Formula  Symmetry  System  Method  Total magnetic moment per atom [Bohr magnetons per atom]
Mn₃CuLi₂O₈  R-3m  -  r²SCAN  0.71
NiCoO₂  R-3m  (0001) biaxial strain, ε = -3.6%  revPBE  0.25
PtCo₁₀Fe₃  P3m1  -  r²SCAN  1.83
VIn₂CS  P-6m2  -  PBE  0.15
Mn3Co3In2N2  Pmmm  -  PBE  0.67
CuCo2O4  Fd-3m  -0.8% biaxial strain in the (001) plane  PBE  0.14
Ga₄Cr  C2/m  (001) biaxial strain, ε = -2%  PBE  0.00
V₂Cs₃F₉  P6₃/mmc  -  r²SCAN  0.29
MgZn2-type Mn₂Th  -  -  PBEsol  0.93
Mn₂SrBaO₆  P6₃/mmc  -  r²SCAN  0.00
Cs2Ni2Ge2O7  P-31m  -  PBE+U  0.00
GaAuMn₆C₂  P4/mmm  -  optB88-vdW  1.42
Ba2FeNbO6  P4/mmm  spins ferromagnetic  LDA  0.39
MgCuZn2O4  Pm  -  PBEsol  0.12
Li2FeCuO4  I-4m2  -1.5% uniaxial strain along [001]  PBE+U  0.67
Cr₂S₃O₉  P6₃/m  -  r²SCAN  0.00